PET-OMat-S+D3(BJ) (machine-learned potential) predicts that VTe2H (space group R3m, #160) (remark: without LO-TO splitting) has a highest-frequency Γ mode without LO–TO splitting of 844 cm⁻¹.

PET-OMat-S (machine-learned potential) predicts that TiVC (space group I41md, #109) (remark: without LO-TO splitting) has a highest-frequency Γ mode without LO–TO splitting of 748 cm⁻¹.

DFT-PBEsol predicts that Pt3Pd (space group P63/mmc) (remark: without LO-TO splitting) has a highest-frequency Γ mode without LO–TO splitting of 213 cm⁻¹.

PET-OMAD-S (machine-learned potential) predicts that Hf2Ga2Al (space group Fdd2, #43) (remark: without LO-TO splitting) has a highest-frequency Γ mode without LO–TO splitting of 351 cm⁻¹.

DFT-PBEsol predicts that HfTiNbSn (space group P4mm) (remark: without LO-TO splitting) has a highest-frequency Γ mode without LO–TO splitting of 247 cm⁻¹.

EAM (force field) gives CoNi2Cu5 (space group R3m, #160) (remark: without LO-TO splitting) a highest-frequency Γ mode without LO–TO splitting of 301 cm⁻¹.

DFT-PBEsol gives Hg2Zn3Se4Te (space group R3m, #160) (remark: without LO-TO splitting) a highest-frequency Γ mode without LO–TO splitting of 225 cm⁻¹.

MACE-MPA-0 (machine-learned potential) predicts that Ti3FeRh2 (space group P4/mmm, #123) (remark: without LO-TO splitting) has a highest-frequency Γ mode without LO–TO splitting of 286 cm⁻¹.

MACE-MPA-0 (machine-learned potential) predicts that MgPtGa3 (space group I4mm, #107) (remark: without LO-TO splitting) has a highest-frequency Γ mode without LO–TO splitting of 227 cm⁻¹.

SevenNet-l3i5+D3(BJ) (machine-learned potential) gives Sr2CaO3 (space group P-3m1, #164) (remark: without LO-TO splitting) a highest-frequency Γ mode without LO–TO splitting of 443 cm⁻¹.

DFT-PBEsol predicts that SrGe2 (space group R-3m, #166) (remark: without LO-TO splitting) has a highest-frequency Γ mode without LO–TO splitting of 233 cm⁻¹.

MACE-MPA-0 (machine-learned potential) gives Ca2PtAu (space group P4/mmm, #123) (remark: without LO-TO splitting) a highest-frequency Γ mode without LO–TO splitting of 206 cm⁻¹.

SevenNet-0 (machine-learned potential) gives Ba2Pd6AlSb (space group R-3m, #166) (remark: without LO-TO splitting) a highest-frequency Γ mode without LO–TO splitting of 435 cm⁻¹.

DFT-PBEsol predicts that Ni5Ga2Sb (space group I4/mmm) (remark: without LO-TO splitting) has a highest-frequency Γ mode without LO–TO splitting of 260 cm⁻¹.

PET-OMAD-S (machine-learned potential) gives Pb3Sn3S2Se4 (space group P-3m1, #164) (remark: without LO-TO splitting) a highest-frequency Γ mode without LO–TO splitting of 209 cm⁻¹.

MACE-MPA-0 (machine-learned potential) gives Ca2CdAsBi (space group Cmc21, #36) (remark: without LO-TO splitting) a highest-frequency Γ mode without LO–TO splitting of 193 cm⁻¹.